First-principles data

β-Si3N4(0001) slab terminated by 6.0 OH and 6.0 NH per square nanometer of surface, surface N atom (bonded to 2 Si, and to F of the adsorbate; accepting an H bond from O; 1.4 Å below the adsorbate-free surface's top heavy atom) beside reacted F2 (split into HF (with H from the slab, with no bond to the surface) and F (on N)), surface coverage 0.67 nm⁻²
functional: PBEsol ΔSCF on r2SCAN+rVV10 geometries
remark: its lab check passed, but had no case like this; the surface is metastable, as it has a lower form; other products may be lower; less sure, as electrons probably drifted into a level that the hole pulls down
N 1s XPS binding energy referred to the vacuum level of the surface before adsorption and calibrated to a single measured peak: 405.28 eV
N 1s BE shift from the substrate signal: 2.37 eV